DFT results

Task: estimate the r2SCAN+rVV10 result for a surface W atom (bonded to H, O and 10 W, and to O of the adsorbate; 1.1 Å below the adsorbate-free surface's top heavy atom) beside the adsorbed product of the step H2O → OH* + H* (H2O dissociates at a bond to H) on W(110), with half a layer of O in threefold hollows (2×1) (coverage 0.88 per nm²) (remark: the product may have lower forms).
Answer: W–H bond length 1.84 Å, W–O bond length 2.10 Å, min. W-W bond distance 2.66 Å, longest W-W bond distance 3.25 Å and length of the W-O bond to the adsorbed species 2.26 Å